Calculated properties

| compound | case | functional | remark | C_Q (e²qQ/h) of ¹⁷O [MHz] | electric field gradient asymmetry parameter |
|---|---|---|---|---|---|
| low-density non-crystalline InGaZnO4 (mass density 5.24 g/cm³) | O atom (bonded to 3 In; 3.32 Å from the defect) at interstitial H (charge +1; as a hydroxyl; nearest metals Ga at 2.5 Å, Zn at 2.7 Å, In at 2.9 Å, Ga at 3.0 Å and In at 3.0 Å) | r²SCAN | such values missed their lab check; a learned potential made the glass | 5.50 | 0.42 |